Computed values

With DFT (PBE), we obtain for RuPd [P-3m1] (3 + 3 superlattice) a resistivity times mean free path, ρλ (along c) of 11.59 10⁻¹⁶ Ω m².
With DFT (LDA), we obtain for In [I4/mmm] a resistivity times mean free path, ρλ (along c) of 7.857 10⁻¹⁶ Ω m².
Calculations on the Ru-Ir compound RuIr [P4/mmm] (superlattice with 1/1 periodicity) with DFT (PBE) yield a resistivity times mean free path, ρλ (along c) of 4.142 10⁻¹⁶ Ω m².
With DFT (PBEsol), we obtain for the Ir-Pt compound IrPt [R-3m] (superlattice with 2/2 periodicity) a resistivity times mean free path, ρλ (along c) of 5.916 10⁻¹⁶ Ω m².
Calculations on titanium aluminide [P4/mmm] (superlattice with 3/3 periodicity) with DFT (PBEsol) yield a resistivity times mean free path, ρλ (along c) of 15.07 10⁻¹⁶ Ω m².
With DFT (PBEsol), we obtain for the Cu-Rh compound CuRh [P-3m1] (superlattice with 3/3 periodicity) a resistivity times mean free path, ρλ (along c) of 7.929 10⁻¹⁶ Ω m².
Calculations on hcp zirconium with DFT (PBE) yield a resistivity times mean free path, ρλ (along c) of 10.39 10⁻¹⁶ Ω m².
Calculations on the Zr-Ti compound ZrTi [P-6m2] (superlattice with 3/3 periodicity) with DFT (PBEsol) yield a resistivity times mean free path, ρλ (along c) of 25.33 10⁻¹⁶ Ω m².
Calculations on the Pd-Rh compound PdRh [P4/mmm] (superlattice with 1/1 periodicity) with r²SCAN+rVV10 yield a resistivity times mean free path, ρλ (along c) of 3.867 10⁻¹⁶ Ω m².
Calculations on AlAg [P4/mmm] (1 + 1 superlattice) with DFT (LDA) yield a resistivity times mean free path, ρλ (along c) of 8.593 10⁻¹⁶ Ω m².
With DFT (PBE), we obtain for the Ni-Ir compound NiIr [P4/mmm] (superlattice with 1/1 periodicity) a resistivity times mean free path, ρλ (along c) of 5.165 10⁻¹⁶ Ω m².
With DFT (PBEsol), we obtain for the Ru-Os compound RuOs [P-6m2] (superlattice with 3/3 periodicity) a resistivity times mean free path, ρλ (along c) of 4.452 10⁻¹⁶ Ω m².